First-principles data

## InSbSn [F-43m]
vdW-DF-cx results
lowest optical-branch frequency at the BZ center (negative for an imaginary mode): 59.53 cm-1